DFT results

When SrMgSbCl (R-3m) is calculated with r2SCAN+rVV10, without spin-orbit coupling, averaged at 300 K, over all directions, the ⟨mh*⟩ is 1.02 m0.